DFT results

When the band of the bend of OH bonded to two Al (the highest in wavenumber of 4 such; one mode per cell) at the reacting site after the step O-H* + O-MoF5* → (O)2MoF4* + HF (earlier: MoF6 binds at O-H and loses F as HF) on hydroxylated α-Al2O3(0001) (15.3 bridging OH/nm²) (A_cell = 1.4 nm²) is calculated with rev-vdW-DF2 (remark: not checked against measurements; the product may have lower forms), the infrared intensity (per cell, field normal to the surface) is 0.3 km/mol.